Calculated properties

* PtSnHfS6 in No. 8: DFT-LDA (remark: doubtful: it includes the strain energy of another functional's geometry) energy of mixing ΔE_mix (reference states: Sn2PtS6 and Hf2PtS6, both in space group C2/m) 15.16 meV atom⁻¹